Calculated properties

crystal, symmetry, case, theory, density of states within about 0.4 eV of the Fermi level [states/eV per atom]
PdCu7, Fm-3m, "Ni substituting for Pd, 1 in 4", HSE06, 0.189